At the r2SCAN+rVV10 level, DyHIBr (R3m) (remark: 4f levels left out) shows a distance to the convex hull of 7 meV atom⁻¹, a mass per unit volume of 6.38 g/cm3 and an E_form (SOC) of -1.566 eV/atom.
According to r2SCAN meta-GGA, La2Ir3PtSi4 (P-4m2) has a mean atomic volume of 17.8 Å³/atom.